| Compound | Space group | Case | Theory | Remark | Result |
|---|---|---|---|---|---|
| BaTiV2O8 | P-3m1 | - | WC | - | shear modulus (VRH average) 32.00 GPa; Young's modulus (Voigt–Reuss–Hill average) 85.22 GPa; elastic stiffness constant C$_{11}$ 152.0 GPa; elastic stiffness constant C$_{12}$ 85.11 GPa; elastic stiffness constant C$_{13}$ 47.16 GPa |
| potassium mercury tin selenide (K$_{2}$HgSnSe$_{4}$) | I-42m, No. 121 | - | SevenNet-l3i5 (machine-learned potential) | - | shear modulus (VRH average) 6.70 GPa; Young's modulus (Voigt–Reuss–Hill average) 17.77 GPa; elastic stiffness constant C$_{11}$ 25.79 GPa; elastic stiffness constant C$_{12}$ 12.75 GPa; elastic stiffness constant C$_{13}$ 7.21 GPa; elastic stiffness constant C$_{33}$ 50.43 GPa |
| intermetallic ZrTiV$_{3}$Pt | R3m, No. 160 | - | PET-OMat-S (machine-learned potential) | - | shear modulus (VRH average) 55.89 GPa; Young's modulus (Voigt–Reuss–Hill average) 150.7 GPa; elastic stiffness constant C$_{11}$ 224.1 GPa; elastic stiffness constant C$_{12}$ 134.3 GPa; elastic stiffness constant C$_{13}$ 124.2 GPa; elastic stiffness constant C$_{33}$ 276.3 GPa |
| alpha-Cs2CdI4 | P21/m | - | PET-MAD-S 1.6+D3(BJ) (machine-learned potential) | - | shear modulus (VRH average) 4.23 GPa; Young's modulus (Voigt–Reuss–Hill average) 11.03 GPa; Poisson's ratio ν$_{H}$ in the Hill approximation 0.305; aggregate compressional wave velocity V$_{P}$ 1.846 km s⁻¹; polycrystalline shear wave velocity 0.978 km s⁻¹; Debye temperature derived from elastic moduli 89.83 K |
| Ag$_{3}$As$_{2}$Ca$_{3}$Sb | P-62m, No. 189 | - | DFT (PBEsol) | - | shear modulus (VRH average) 39.44 GPa; Young's modulus (Voigt–Reuss–Hill average) 98.95 GPa; elastic stiffness constant C$_{11}$ 113.2 GPa; elastic stiffness constant C$_{12}$ 35.43 GPa; elastic stiffness constant C$_{13}$ 46.99 GPa; elastic stiffness constant C$_{33}$ 121.5 GPa |
| cadmium mercury sulfide (Cd$_{3}$Hg$_{2}$S$_{5}$) | Imm2, No. 44 | - | Stillinger-Weber (force field) | - | shear modulus (VRH average) 33.81 GPa; Young's modulus (Voigt–Reuss–Hill average) 86.24 GPa; Poisson's ratio ν$_{H}$ in the Hill approximation 0.275; aggregate compressional wave velocity V$_{P}$ 4.269 km s⁻¹; polycrystalline shear wave velocity 2.378 km s⁻¹; Debye temperature derived from elastic moduli 269.8 K |
| tetragonal Cd2ZnTi | P4/mmm, no. 123 | on the lattice of TiZnIn2 | HSE03 | doubtful: differences from other cells or methods may come from unequal k-meshes, smearings or other settings | shear modulus (VRH average) 38.62 GPa; Young's modulus (Voigt–Reuss–Hill average) 98.75 GPa; elastic stiffness constant C$_{11}$ 109.1 GPa; elastic stiffness constant C$_{12}$ 48.69 GPa; elastic stiffness constant C$_{13}$ 60.87 GPa; elastic stiffness constant C$_{33}$ 110.6 GPa |
| intermetallic Ta$_{2}$Cu | Fmmm, No. 69 | - | MACE-MPA-0 (machine-learned potential) | - | shear modulus (VRH average) 52.48 GPa; Young's modulus (Voigt–Reuss–Hill average) 141.7 GPa; Poisson's ratio ν$_{H}$ in the Hill approximation 0.350; aggregate compressional wave velocity V$_{P}$ 3.972 km s⁻¹; polycrystalline shear wave velocity 1.910 km s⁻¹; Debye temperature derived from elastic moduli 251.8 K |
| intermetallic V$_{3}$W$_{2}$Al | P4/mmm, No. 123 | - | PET-OMat-S (machine-learned potential) | - | shear modulus (VRH average) 75.82 GPa; Young's modulus (Voigt–Reuss–Hill average) 200.8 GPa; elastic stiffness constant C$_{11}$ 305.3 GPa; elastic stiffness constant C$_{12}$ 151.9 GPa; elastic stiffness constant C$_{13}$ 131.6 GPa; elastic stiffness constant C$_{33}$ 278.8 GPa |
| Cu3AuPd6 | C2 | - | EAM (force field) | - | shear modulus (VRH average) 43.78 GPa; Young's modulus (Voigt–Reuss–Hill average) 120.9 GPa; Poisson's ratio ν$_{H}$ in the Hill approximation 0.381; aggregate compressional wave velocity V$_{P}$ 4.359 km s⁻¹; polycrystalline shear wave velocity 1.911 km s⁻¹; Debye temperature derived from elastic moduli 265.2 K |
| intermetallic Hf$_{2}$MnCo$_{3}$ | P6$_{3}$/mmc, No. 194 | - | PET-OMat-S (machine-learned potential) | not the ground state | shear modulus (VRH average) 67.93 GPa; Young's modulus (Voigt–Reuss–Hill average) 178.5 GPa; elastic stiffness constant C$_{11}$ 265.3 GPa; elastic stiffness constant C$_{12}$ 103.8 GPa; elastic stiffness constant C$_{13}$ 106.6 GPa; elastic stiffness constant C$_{33}$ 271.4 GPa |
| intermetallic ZrScZn$_{4}$ | P6$_{3}$mc, No. 186 | - | PET-OMAD-S (machine-learned potential) | - | shear modulus (VRH average) 49.11 GPa; Young's modulus (Voigt–Reuss–Hill average) 125.8 GPa; elastic stiffness constant C$_{11}$ 164.2 GPa; elastic stiffness constant C$_{12}$ 59.90 GPa; elastic stiffness constant C$_{13}$ 63.44 GPa; elastic stiffness constant C$_{33}$ 157.0 GPa |
| wurtzite-derived Mg2SbN3 | Cmc21 | - | r2SCAN meta-GGA | - | shear modulus (VRH average) 65.07 GPa; Young's modulus (Voigt–Reuss–Hill average) 166.8 GPa; Poisson's ratio ν$_{H}$ in the Hill approximation 0.282; aggregate compressional wave velocity V$_{P}$ 7.011 km s⁻¹; polycrystalline shear wave velocity 3.864 km s⁻¹ |
| Hf2Ta3N4 | P-3m1 | - | PET-OMat-S (machine-learned potential) | - | shear modulus (VRH average) 86.24 GPa; Young's modulus (Voigt–Reuss–Hill average) 233.8 GPa; elastic stiffness constant C$_{11}$ 418.8 GPa; elastic stiffness constant C$_{12}$ 165.5 GPa; elastic stiffness constant C$_{13}$ 215.0 GPa; elastic stiffness constant C$_{33}$ 394.2 GPa |
| intermetallic NiPt$_{2}$Cu$_{5}$ | Pmmm, No. 47 | - | PET-OMat-S (machine-learned potential) | - | shear modulus (VRH average) 59.10 GPa; Young's modulus (Voigt–Reuss–Hill average) 159.2 GPa; Poisson's ratio ν$_{H}$ in the Hill approximation 0.347; aggregate compressional wave velocity V$_{P}$ 4.503 km s⁻¹; polycrystalline shear wave velocity 2.180 km s⁻¹; Debye temperature derived from elastic moduli 311.9 K |
| V2Ni7 | C2/m | - | SevenNet-l3i5 (machine-learned potential) | - | shear modulus (VRH average) 46.73 GPa; Young's modulus (Voigt–Reuss–Hill average) 130.4 GPa; Poisson's ratio ν$_{H}$ in the Hill approximation 0.395; aggregate compressional wave velocity V$_{P}$ 5.635 km s⁻¹; polycrystalline shear wave velocity 2.350 km s⁻¹; Debye temperature derived from elastic moduli 354.0 K |
| Fe7Al2 | P-3m1 | - | MEAM (force field) | - | shear modulus (VRH average) 79.01 GPa; Young's modulus (Voigt–Reuss–Hill average) 201.7 GPa; elastic stiffness constant C$_{11}$ 273.7 GPa; elastic stiffness constant C$_{12}$ 95.16 GPa; elastic stiffness constant C$_{13}$ 79.80 GPa; elastic stiffness constant C$_{33}$ 297.1 GPa |
| intermetallic NbPt | Pnma, No. 62 | - | PET-OMat-S (machine-learned potential) | - | shear modulus (VRH average) 63.92 GPa; Young's modulus (Voigt–Reuss–Hill average) 174.3 GPa; Poisson's ratio ν$_{H}$ in the Hill approximation 0.363; aggregate compressional wave velocity V$_{P}$ 4.586 km s⁻¹; polycrystalline shear wave velocity 2.125 km s⁻¹; Debye temperature derived from elastic moduli 277.7 K |
| Pb$_{8}$S$_{5}$SeTe$_{2}$ | P2/m, No. 10 | - | PET-MAD-S 1.6 (machine-learned potential) | - | shear modulus (VRH average) 24.03 GPa; Young's modulus (Voigt–Reuss–Hill average) 62.06 GPa; Poisson's ratio ν$_{H}$ in the Hill approximation 0.291; aggregate compressional wave velocity V$_{P}$ 3.264 km s⁻¹; polycrystalline shear wave velocity 1.771 km s⁻¹; Debye temperature derived from elastic moduli 191.1 K |
| Pb3Te2Br2 | C2/m | - | MACE-MPA-0 (machine-learned potential) | - | shear modulus (VRH average) 7.84 GPa; Young's modulus (Voigt–Reuss–Hill average) 19.99 GPa; Poisson's ratio ν$_{H}$ in the Hill approximation 0.274; aggregate compressional wave velocity V$_{P}$ 2.022 km s⁻¹; polycrystalline shear wave velocity 1.128 km s⁻¹; Debye temperature derived from elastic moduli 109.4 K |
| silver copper indium selenide (AgCuIn$_{2}$Se$_{4}$) | I-42m, No. 121 | - | MACE-MPA-0 (machine-learned potential) | - | shear modulus (VRH average) 14.19 GPa; Young's modulus (Voigt–Reuss–Hill average) 38.64 GPa; elastic stiffness constant C$_{11}$ 56.88 GPa; elastic stiffness constant C$_{12}$ 42.29 GPa; elastic stiffness constant C$_{13}$ 40.34 GPa; elastic stiffness constant C$_{33}$ 57.71 GPa |
| calcium cadmium oxide (Ca$_{2}$CdO$_{3}$) | P-3m1, No. 164 | - | MACE-MPA-0 (machine-learned potential) | - | shear modulus (VRH average) 56.17 GPa; Young's modulus (Voigt–Reuss–Hill average) 143.9 GPa; elastic stiffness constant C$_{11}$ 194.2 GPa; elastic stiffness constant C$_{12}$ 70.96 GPa; elastic stiffness constant C$_{13}$ 65.04 GPa; elastic stiffness constant C$_{33}$ 193.6 GPa |
| intermetallic Cu$_{3}$Mo$_{13}$ | Amm2, No. 38 | - | EAM (force field) | - | shear modulus (VRH average) 104.2 GPa; Young's modulus (Voigt–Reuss–Hill average) 267.2 GPa; Poisson's ratio ν$_{H}$ in the Hill approximation 0.282; aggregate compressional wave velocity V$_{P}$ 5.925 km s⁻¹; polycrystalline shear wave velocity 3.265 km s⁻¹; Debye temperature derived from elastic moduli 436.7 K |
| platinum nickel silicide (PtNiSi) | P4/nmm, No. 129 | - | PET-OMat-S (machine-learned potential) | - | shear modulus (VRH average) 62.40 GPa; Young's modulus (Voigt–Reuss–Hill average) 170.3 GPa; elastic stiffness constant C$_{11}$ 259.6 GPa; elastic stiffness constant C$_{12}$ 182.1 GPa; elastic stiffness constant C$_{13}$ 163.6 GPa; elastic stiffness constant C$_{33}$ 358.4 GPa |